First-principles data

compound & system & functional & remark & E$_{a}$,app (from the gas-phase reactant) [eV] \\
\hline
the reaction HCOOH* → CHOH* + O* on Mo(321) precovered with 3.6 N(CH3)2 per nm² & 1.11 nm² cell & RPBE//rev-vdW-DF2 & any barrier to entering the layer is left out & 0.29 \\
splitting of N$_{2}$H$_{4}$* into 2 NH$_{2}$* on the iridium (111) facet bearing an acetylacetonate (acac) adlayer of 3.1 ligands per nm² & 1.61 nm² cell, acac: acetylacetonate & RPBE//rev-vdW-DF2 & the layer has a lower arrangement that the search missed; the search may have missed a lower arrangement of the layer; any barrier to entering the layer is left out & 0.84 \\